compound	symmetry	system	functional	magnetic moment [μB per atom]
CrIBr2	C2, no. 5	FM state	DFT-HSE06	0.8